rhombohedral VMnO3F3 in #146 was studied in PBEsol, where its volume equals 11.2 Å3/atom.